Simulation summary

At the r2SCAN+rVV10 level, ZrTe₃ [P2₁/m, #11] shows a density of 6.67 g/cm³, an energy above competing phases of -16 meV/atom, a cohesive energy of 4.20 eV/atom and a states at Fermi level of 0.30 per eV per atom. Experiment gives it a density of 6970 kg/m³.

At the DFT-r2SCAN level, TmHg [Pm3̄m, #221] shows a density of 12.74 g/cm³, an energy above competing phases of -84 meV/atom and a states at Fermi level of 0.57 per eV per atom.

At the DFT-PBEsol level, ThTcSi [P4/nmm, #129] shows a density of 9.78 g/cm³ and a states at Fermi level of 0.90 per eV per atom.

At the r2SCAN+rVV10 level, Ag₃Hg₂Ga₃Se₈ [P2, #3] shows a density of 6.45 g/cm³, an energy above competing phases of 12 meV/atom and a cohesive energy of 3.04 eV/atom.

At the DFT-r2SCAN level, HgCd(SCN)4 [I222] shows a density of 2.90 g/cm³ and a cohesive energy of 4.31 eV/atom. When HgCd(SCN)4 (tetragonal, I-4) is measured, the density is 3.254 g/cm³ (X-ray density).

At the DFT-r2SCAN level, Re₃B₂C [P3m1, #156] shows a density of 15.92 g/cm³, an energy above competing phases of 21 meV/atom, a cohesive energy of 7.35 eV/atom and a states at Fermi level of 0.23 per eV per atom.

According to DFT-r2SCAN, Rb2CdGeO4 [I-4] has a density of 4.89 g/cm³, an energy above competing phases of -4 meV/atom and a cohesive energy of 3.96 eV/atom.

According to r2SCAN+rVV10, LaNiSb [P6₃/mmc, #194] has a density of 7.52 g/cm³, an energy above competing phases of 45 meV/atom, a cohesive energy of 4.95 eV/atom and a states at Fermi level of 0.33 per eV per atom.